HSE06 hybrid DFT run on m-zirconium oxide, (Si(Zr)–Ge(Zr)) defect complex, charge -1, spin 1/2, about C1 symmetry, nucleus: O with 1 Ge at 1.82 Å and 2 Zr at 2.11 to 2.18 Å, 1.82 Å from the atom with the most spin (remark: this charge is never the stable one) finished: integrated p spin density inside the atomic PAW sphere = 0.050 electrons
r2SCAN on HSE06 geometries run on ferroelectric orthorhombic hafnium dioxide, (V(O)–Sc(Hf)) defect complex, charge +2, spin 1/2, on the O site with 3 Hf at a mean 2.10 Å, about C1 symmetry, nucleus: Hf with 7 O at 2.03 to 2.24 Å, 2.24 Å from the atom with the most spin (remark: the electron may be partly the host's own) finished: spin density integrated over the atom's Voronoi cell = -0.013 electrons
RPBE at r2SCAN's lattice run on θ-Al2O3 (C2/m), N on O's site next to Si on Al's site, charge +1, at a 3-fold site of O, C1 symmetry finished: average distance between the defect Si atom and 3 neighboring O atoms = 1.662 Å, N-Si bond distance at the defect site = 1.717 Å
r2SCAN-D4//ωB97X-D3(BJ) run on the gas-phase protolysis Ir(NH2)F5 + NH3 → Ir(NH2)2F4 + HF (remark: the same calculation in ωB97M-V missed its lab check on transition metals' reaction enthalpies; strong spin-orbit coupling is left out) finished: ΔrH(298 K) = -49.4 kJ/mol
transition-state theory on PBEsol with r2SCAN+rVV10's prefactor run on a single Ge adatom on Re(0001) (remark: the same calculation in r2SCAN+rVV10 missed its lab check on barriers; only a scale, as the barrier is under 3 kT) finished: Γ_hop per path in the easiest direction at 400 °C = 1.3e+11 s⁻¹
LC-ωPBE-D3(BJ)/SMD//B3LYP-D4 run on aqueous reaction H10F2N4Si4 (SMILES F[Si]1(F)N[SiH2]N[SiH2]N[SiH2]N1) + H2O → SiF2(OH)(NHSiH2NHSiH2NHSiH2NH2), 1 mol dm⁻³ in pure water, undissociated forms, no explicit solvent (remark: checked against only a few measurements) finished: free-energy change ΔG from reactants to products at 25 °C = -18.3 kJ/mol
LAK on r2SCAN geometries run on non-crystalline Ga-Zn oxide of metal composition Ga:Zn = 1:2, O atom (bonded to 1 Ga and 3 Zn; 3.51 Å from the defect) at an O vacancy (charge 0; the missing O was bonded to 1 Ga and 2 Zn; nearest metals Ga at 1.5 Å, Zn at 1.5 Å, Zn at 2.1 Å, Ga at 3.2 Å and Zn at 3.4 Å) (remark: such values missed their lab check; a learned potential made the glass) finished: electric quadrupole coupling constant C_Q of the O-17 nucleus = -2.31 MHz
DFT (PBEsol) run on aluminium arsenide (AlAs) (F-43m, #216), relaxed [100] tensile loading at a fixed hydrostatic pressure of −2 GPa, stress and strain measured from equilibrium at that pressure finished: true stress at 1% tensile strain = 0.70 GPa, true stress at 2.5% tensile strain = 1.86 GPa, true stress at 5% tensile strain = 3.89 GPa, true stress at 7.5% tensile strain = 6.02 GPa, true stress at 10% tensile strain = 8.18 GPa, true stress at 12.5% tensile strain = 10.4 GPa
r2SCAN ΔSCF on r2SCAN+rVV10 geometries run on zinc-blende ZnS(110) with as many H₂S as top-layer Zn, one in three dissociated to SH and H, F atom (in F5W; bonded to W; F-W 1.86 Å; one of 4 alike) of the adsorbed product of the step S-H* + WF6 → S-WF5* + HF, surface coverage 0.82 nm⁻² (remark: not checked against measurements; the surface is metastable, as it has a lower form; the product may have lower forms; less sure, as electrons probably drifted into a level that the hole pulls down) finished: EB(F 1s) − EB(F 1s, F bonded to W in WF₆ gas) = -3.41 eV, final-state term of ΔBE(F 1s) vs. gas-phase WF₆ (reference F bonded to W) = -1.77 eV
PBEsol on rescaled r2SCAN geometries run on nickel monosilicide (NiSi) (Pnma, #62), substitutional Al-Al pair on Si sites, MnP-type, supercell with 96 lattice sites, 2.98 Å apart after relaxation, sites 3.16 Å apart in the perfect lattice, 2 host neighbours in common (remark: not checked against measurements) finished: pair binding energy (positive when binding is favorable) = 0.008 eV
PBE0-D3(BJ)//ωB97X-D3(BJ) run on gas-phase dissociative ionization e⁻ + ScCl2(NEt2) → ScCl2⁺ + NEt2 + 2 e⁻ (remark: not checked against measurements) finished: thermodynamic energy threshold E_thr at 0 K = 10.89 eV
DD-RSH-CAM run on CuAu-I Ga₀.₅Al₀.₅As, vanadium at the Ga position, ordered alloy (remark: less sure for a partly filled d or f shell; this method missed its lab check) finished: (-1/0) level relative to the valence band maximum = 1.30 eV, (-1/0) level's depth below the conduction band minimum = 0.71 eV
RPBE//r2SCAN+rVV10 run on InF₃ (01-12) surface, ligand transfer F* + CCl4 → Cl* + CFCl3, which hands Cl to a top In atom (originally bonded to 6 F), cell area 1.17 nm² (remark: not checked against measurements; includes a rearrangement after desorption) finished: E_des of the gaseous product = -0.76 eV
r2SCAN-D4//ωB97X-D3(BJ) run on gas-phase protolysis Pt(acac)2 + CH3CH(CH3)OH → Pt(CH3CH(CH3)O)(acac) + Hacac, Hacac: acetylacetone (enol), acac: acetylacetonate (remark: the same calculation in ωB97M-V missed its lab check on activation energies; the saddle lies below the separated products) finished: activation enthalpy at 298 K relative to the separated reactants on the singlet surface = 99.4 kJ/mol
PBEsol ΔSCF on r2SCAN+rVV10 geometries run on clean (110)-oriented InP surface, surface In atom (bonded to 3 P, and to O of the adsorbate; 0.3 Å below the adsorbate-free surface's top heavy atom) beside reacted RuO4 (split into O3Ru (on In and P) and O (on In and P)), surface coverage 0.68 nm⁻² (remark: its lab check passed, but had no case like this; other products may be lower) finished: In 3d5/2 CLS relative to the substrate component = -0.10 eV
DFT (PBEsol) run on BN (F-43m), He migration by the interstitial mechanism, path: the lowest for long-range travel, charge 0 (remark: not checked against measurements) finished: lowest principal value of the elastic dipole difference, saddle point minus orientation-averaged ground state (positive = expansive) = -10.2 eV, second-largest eigenvalue of the migration dipole tensor P_sad − ⟨Pgs⟩, ground state averaged over its orientations, positive sign for dilation = 10.5 eV, largest principal value of the saddle-point elastic dipole tensor relative to the orientationally averaged ground-state dipole tensor (positive for lattice expansion) = 10.5 eV
r2SCAN meta-GGA run on amorphous InGaZnO_x (In/Ga/Zn molar ratio 2/3/1), In atom (bonded to 5 O at 2.10 to 2.22 Å), pristine structure from quench run 7 (remark: such values missed their lab check, which had only other elements; a learned potential made the glass) finished: ¹¹⁵In C_Q = 187 MHz, EFG asymmetry parameter η = 0.81
DD-RSH-CAM run on ordered Ga₀.₇₅Al₀.₂₅P (P-43m, #215), point defect La(Ga), ordered alloy (remark: not converged with the cell's size; less sure for a partly filled d or f shell; a charge may not be stable) finished: (0/+1) level relative to the valence band maximum = 0.02 eV, (0/+1) level's depth below the conduction band minimum = 2.35 eV
r2SCAN meta-GGA run on zinc-blende CdTe (F-43m), Cl on Te's site next to P on Te's site, charge 0, Cs symmetry, local vibrational mode: the 4th highest of 4, mostly of atoms other than the defect's P and Cl (remark: may lie within the host's longitudinal optical band) finished: harmonic vibrational wavenumber = 161 cm-1
r2SCAN ΔSCF on r2SCAN+rVV10 geometries run on β-Si₃N₄(0001) termination carrying 6.0 NH₂ + 6.0 NH per nm², Fe atom (in C4FeO4; bonded to 4 C, and to N of the surface) of the adsorbed product of the step Fe(CO)5 → Fe(CO)4* + CO, surface coverage 0.67 nm⁻² (remark: its lab check passed, but had no case like this; its calibration, in a metal, may not carry over; the product may have lower forms; less sure, as electrons probably drifted into a level that the hole pulls down; less sure for a transition metal in a compound) finished: Fe 2p3/2 core ionization energy (relative to the vacuum level of the surface with no adsorbate, calibrated using one experimental peak) = 713.14 eV
r2SCAN meta-GGA run on amorphous InGaZnO₄ containing an O_i defect, at a site where it rests at charge 0 as a peroxide ion, with O bonded to Ga at 1.94 Å, Ga at 2.32 Å, and O bonded to Ga at 1.89 Å, Zn at 2.27 Å, Zn at 2.36 Å (remark: a learned potential made the glass; not checked against measurements, and a related check on crystals missed; one site in one model) finished: (-2/0) level relative to the valence band maximum = 0.42 eV
HISS run on cubic diamond (carbon), point defect Na(C), net magnetization 2 μB (q = +1), 3 μB (q = 0), metastable geometry for q = +1 (remark: may be a broken-symmetry spin state) finished: configuration-coordinate difference ΔQ between the q = +1 and q = 0 equilibrium geometries = 0.27 amu^½ Å, largest shift in atomic position between the relaxed +1 and 0 charge states = 0.03 Å
r2SCAN molecular dynamics run on bare Cu(111), one impact of a neutral 25 eV O atom, incident along the normal, on a line that passes 0.71 Å from Cu at the top and 1.90 Å from Cu at the top, slab at 0 K, depths below the host's highest atom, negative above it (remark: one trajectory, not a mean) finished: projectile nearest-neighbour distance after 20.6 fs = 1.36 Å, projectile nearest-neighbour distance after 26 fs = 1.47 Å, projectile nearest-neighbour distance after 30.9 fs = 1.63 Å, projectile nearest-neighbour distance after 36 fs = 1.52 Å, projectile nearest-neighbour distance after 46.4 fs = 2.21 Å, projectile nearest-neighbour distance after 51.9 fs = 2.67 Å
r2SCAN molecular dynamics run on amorphous SiO₂ with 4.1 nm⁻² Si-CH₃, one impact of a neutral 25 eV H atom, θ = 0°, aim point 0.1 Å from the topmost Si atom, impact parameters 1.28 Å to H at 1.7 Å above the top and 1.40 Å to C at 0.8 Å above the top, T = 0 K, depth positive below the host's topmost atom and negative above (remark: the pseudopotentials make the closest collision's repulsion too low; one trajectory, not a mean; a learned potential made the glass) finished: potential energy change at 5.8 fs = 12.42 eV, potential energy change at 6.4 fs = 23.45 eV, potential energy change at 7.5 fs = 4.63 eV, potential energy change at 8.5 fs = 1.24 eV, potential energy change at 10.5 fs = 0.65 eV, potential energy change at 11.5 fs = 0.91 eV
RPBE//r2SCAN+rVV10 run on otherwise clean GaN(10-10), reaction SiH4(g) + NH2* → NH(SiH3)* + H2(g) (exchange with a surface group; the molecule's Si atom gives one of its own H atoms to the leaving group, and takes the surface's) at a surface Ga atom, a neighbouring N bears H, 1.32 nm² cell (remark: not checked against measurements; the reference surface relaxed to a lower form; the surface rearranged as it relaxed) finished: pre-reaction adsorption energy, negative when bound = 0.10 eV
PBE0-D3(BJ) on r2SCAN+rVV10 geometries run on amorphous SiOCN with 11% H (modelled as Si40O40N18C10H14), reaction Si-O + HBr → Si-Br + H-O of one molecule with one Si-O bond, at one 1.67 Å bond picked for a low product, with the attacked Si bonded to 3 O and 1 C, and the leaving O to 2 Si at an angle of 153° to the bond (remark: not checked against measurements; the glass is a bond-switching model) finished: E(pre-reaction complex) − E(empty glass) − E(free molecule) = -0.62 eV
DD-RSH-CAM run on ordered Mg₀.₅Zn₀.₅O (Pmc2₁, #26), point defect Ir(Mg), ordered alloy (remark: a further charge may be stable) finished: maximum stable charge state = 3 e, lowest stable charge state q = -1 e
HSE06 on r2SCAN geometries run on non-crystalline In-Zn oxide of metal composition In:Zn = 1:5, Zn atom (bonded to 3 O and 1 H; to 4 O without the defect; 1.73 Å from the defect) at an O vacancy holding one H (charge +1; as H on metal; the missing O was bonded to 4 Zn; nearest metals Zn at 1.9 Å, Zn at 2.0 Å, Zn at 2.1 Å, Zn at 2.1 Å and Zn at 3.5 Å) (remark: such values missed their lab check; a learned potential made the glass) finished: ⁶⁷Zn quadrupole coupling constant (C_Q) = -10.6 MHz
PBEsol on HSE06 geometries run on zinc-blende Si₀.₅Ge₀.₅, (Oᵢ–P(Ge)) defect complex, an ordered alloy, charge 0, spin 1/2, about Cs symmetry, nucleus: Si with 4 Ge at 2.40 to 2.41 Å, 5.99 Å from the atom with the most spin, mean of 2 alike (remark: this charge is never the stable one; probably depends on the cell's size; sensitive to the k-mesh) finished: spin density integrated over the atom's Voronoi cell = 0.013 electrons
RPBE + harmonic transition-state theory on rescaled rev-vdW-DF2 geometries and vibrations run on subsurface C migration toward the (0001) surface of Ti, C areal density 1.9 nm⁻², from the energetically preferred site 2.15–4.3 Å below the surface to that in the top 2.15 Å (remark: the same calculation in rev-vdW-DF2 missed its lab check; magnetic, but relaxed without spin; a whole plane shifted sideways, so it may depend on the slab's size) finished: log₁₀ k (T = 200 °C, k in s⁻¹) = -6.2, log₁₀ k (T = 300 °C, k in s⁻¹) = -2.8, log₁₀ k (T = 400 °C, k in s⁻¹) = -0.4
binary-encounter-Bethe (BEB) theory on G0W0 levels//ωB97X-D3(BJ) run on gaseous Co(CO)2(NO)(SMe2), name: dicarbonyl(dimethyl sulfide)(nitrosyl)cobalt (remark: not checked against measurements; spin-contaminated) finished: total electron impact ionisation cross-section at 8 eV = 0.0542 Å², total electron impact ionisation cross-section at 10 eV = 0.665 Å², total electron impact ionisation cross-section at 12 eV = 1.50 Å², total electron impact ionisation cross-section at 15 eV = 2.95 Å², total electron impact ionisation cross-section at 20 eV = 7.15 Å², total electron impact ionisation cross-section at 30 eV = 14.1 Å²
r2SCAN meta-GGA run on non-crystalline In-Zn oxide of metal composition In:Zn = 1:2, Zn atom (bonded to 4 O; 3.27 Å from the defect) at an O vacancy (charge 0; the missing O was bonded to 1 In and 2 Zn; nearest metals Zn at 1.6 Å, Zn at 1.6 Å, In at 1.9 Å, Zn at 3.3 Å and Zn at 3.4 Å) (remark: such values missed their lab check; a learned potential made the glass) finished: ⁶⁷Zn quadrupole coupling constant (C_Q) = 25.7 MHz, EFG asymmetry parameter η = 0.64